Computed values

Calculations on Ga2AlP3 (space group P63mc) with DFT (PBE) yield a ΔE<sub>f</sub> of -0.48 eV per atom.
Calculations on ZrNbSi<sub>2</sub>O<sub>8</sub> (space group P1) with DFT (PBEsol) (remark: doubtful: it includes the strain energy of another functional's geometry) yield a ΔE<sub>f</sub> of -2.74 eV per atom.
With LAK, we obtain for SnC (space group P6<sub>3</sub>mc) (remark: doubtful: it includes the strain energy of another functional's geometry) a ΔE<sub>f</sub> of 0.73 eV per atom.
With PBE+D3(BJ), we obtain for MgTl2As2 (space group R-3m) a ΔE<sub>f</sub> of -0.04 eV per atom.
Calculations on BaSrRu<sub>2</sub>O<sub>6</sub> (space group Imm2) with DFT (PBE) yield a ΔE<sub>f</sub> of -1.76 eV per atom.
With DFT (PBE), we obtain for Ga<sub>2</sub>TeSe (space group Fmmm) a ΔE<sub>f</sub> of -0.33 eV per atom.
With PET-OMAD-S (machine-learned potential), we obtain for AuPd3 (space group R-3m) a ΔE<sub>f</sub> of -0.02 eV per atom.
With DFT-LDA, we obtain for AuScBr<sub>4</sub> (space group C2/m) (remark: doubtful: it includes the strain energy of another functional's geometry) a ΔE<sub>f</sub> of -1.33 eV per atom.